With DD-r2SCANH, we obtain for orthorhombic AlGa5As4Sb2 (space group #25) a calculated maximum bandgap in the neighbourhood of the Fermi energy of 0.981 eV and a calculated energy of the lowest unoccupied state relative to the highest occupied state of 0.981 eV.

With LC-ωPBE, we obtain for a neutral O vacancy (next to 3 Mg and 1 Sn) in Mg2Sn2GeO8 (space group C2/m) (26-atom cell) a calculated maximum bandgap in the neighbourhood of the Fermi energy of 7.971 eV and a calculated energy of the lowest unoccupied state relative to the highest occupied state of 7.971 eV.